Calculated properties

Within r2SCAN+D3(BJ), ordered In0.5Al0.25Ga0.25S0.25Se0.75 (No. 156) (remark: doubtful: the cell and its end members may not have kept one structure) is found to have a mixing enthalpy with respect to P3m1 In2Ga2SSe3 and P3m1 In2Al2SSe3 of -10.39 meV/atom.